Simulation summary

| Formula | System | Functional | Remark | Result |
|---|---|---|---|---|
| a-Si3N4 surface bearing 4.3 NH2 groups and 4.3 NH groups per nm² | HfCl4 adsorbed on a full inhibitor layer of CF3COOH (bound by CF3COOH + NH2* → C2O2F3* + NH3; 3.4 per nm²), less one molecule per cell,, 1.16 nm² cell | r2SCAN+rVV10 | one patch of a glass that a learned potential made; the slab has a lower form | nearest-neighbor distance from the molecule's Cl to surface H 2.27 Å; nearest-neighbor distance from the molecule's Hf to surface N 2.55 Å; d(Hf_mol···O_inh), shortest 2.42 Å; elevation of the precursor's Hf above the highest non-hydrogen atom of the undisturbed layer -1.7 Å; Bader net charge of the adsorbate -0.01 e |
| methylated a-SiO2 representing SiOCH, with surface densities of 2.8 nm⁻² for Si-CH3 and 1.4 nm⁻² for OH | SiHCl3 adsorbed, 1.45 nm² cell | r2SCAN+rVV10 | one patch of a glass that a learned potential made; the slab may have a lower form | nearest-neighbor distance from the molecule's Cl to surface H 2.70 Å; Bader net charge of the adsorbate 0.01 e |